## methylated amorphous SiO₂ with 2.8 Si-CH₃/nm² and 1.4 OH/nm² (model of SiOCH), TaCl5 adsorbed, 1.45 nm² supercell
r2SCAN+rVV10 results
remark: one patch of a glass that a learned potential made; the slab may have a lower form
shortest distance from the molecule's Ta to the surface's O: 2.27 angstrom
shortest distance from the molecule's Cl to the surface's H: 2.46 angstrom
Bader charge of the adsorbate: -0.05 e